First-principles data

Task: estimate the r2SCANh result for Cu$_{2}$CdTiTe$_{4}$ (I-42m).
Answer: calculated smallest valence-to-conduction band separation at the same k-point 1.25 eV, calculated E$_{g}$ (with SOC) 0.97 eV, ρ 5.72 g cm⁻³ and decomposition energy (negative if stable) 114 meV per atom

Q: What does r2SCAN give for the YMnCo$_{4}$ (21-32) surface (P-6m2)?
A: The surface formation energy is 2.1 J/m^2.

Task: estimate the r2SCAN result for the (101) surface of CaSiN2 (P212121).
Answer: surface formation energy 1.7 J/m^2

Q: What does r2SCAN+rVV10 give for the (101) surface of ZrF4·3H2O (P-1)?
A: The surface formation energy is 0.3 J/m^2.

Q: What does HSE06 give for PbTiO$_{3}$ (P4$_{1}$22)?
A: The enthalpy of formation is -2.3 eV atom⁻¹.
In the lab, PbTiO3 (macedonite, P4mm) shows a formation enthalpy of -1198.7 kJ/mol (298.15 K).

Q: What does r2SCAN give for ZrGe$_{2}$O$_{6}$ (P-31m)?
A: The shear modulus is 126 GPa and the modulus of elasticity in tension is 321 GPa.

Q: What does r2SCAN give for Ba$_{6}$O$_{5}$ (P4/mmm)?
A: The width of the transparency window above the lowest plasmon is 0.00 eV, the energy width of the hyperbolic regime is 0.00 eV, the C* value in CIELAB colour space is 16, the perceptual lightness L* is 40, the a* (redness/greenness) is 13 and the yellowness (b*) is 8.

Task: estimate the PBEsol result for V$_{3}$Co$_{2}$PN (Fd-3m).
Answer: volume per atom 10 Å³ per atom

Task: estimate the HSE06 result for ThMgAsN (R-3m) (temperature: 300).
Answer: largest principal value of the lattice thermal conductivity tensor at 300 K (HSE06, phonon BTE) 8.38 W/(m K), κ$_{L}$,avg (300 K, isotopically pure, BTE, HSE06) 7.27 W/(m K), τ$_{4ph}$⁻¹/τ$_{tot}$⁻¹ for heat-carrying phonons at T = 300 K (HSE06, Boltzmann equation) 5.0 %, HSE06 BTE mean free path Λ$_{50}$ at 50% thermal conductivity accumulation at 300 K 46.0 nm, a-axis lattice thermal conductivity at 300 K (BTE, HSE06) 8.38 W/(m K) and κ$_{L}$ along b at 300 K (BTE, HSE06) 8.38 W/(m K)

Task: estimate the HSE06 result for monoclinic wolframite ScNbO$_{4}$.
Answer: magnetization M 0.0 Bohr magnetons per atom

Task: estimate the r2SCAN result for Bi$_{2}$O$_{2}$Te (C2/m).
Answer: ρ 8.40 g cm⁻³, decomposition energy (negative if stable) 77 meV per atom and cohesive energy (E$_{coh}$) 3.38 eV atom⁻¹

Task: estimate the vdW-DF3-opt2 result for MgN$_{2}$ (R-3m).
Answer: magnetization M 0.0 Bohr magnetons per atom